Computed values

Crystal, Symmetry, System, Functional, Result
MnCr4AgSe8, "I-4m2, No. 119", "Sb substitutional on Se (next to 3 Cr and 1 Mn), 1 in 16", DFT-PBEsol, substitution energy 1.5 eV
Al2GaP2Sb, "I-4m2, No. 119", -, DFT-PBEsol, Hill-averaged shear modulus GH 39.40 GPa; E_Hill 100.0 GPa; c11 133.5 GPa; c12 29.08 GPa; c13 53.66 GPa
YbH2O2Cl, "P21/m, No. 11", "Hf substitutional on Yb, 8.33% Hf", DFT-PBEsol, "near-Fermi-level density of states (DOS, window half-width ≈ 0.4 eV) 2.490 states/eV per atom"
sodium aurate, "Cmcm, No. 63", "Mg substitutional on Au, 1 in 8", DFT-HSE06, calculated largest Eg near the Fermi energy 2.413 eV; calculated electronic gap between occupied and empty levels 0.166 eV; total spin moment per cell 1 Bohr magnetons; highest spin moment of any atom 0.244 Bohr magnetons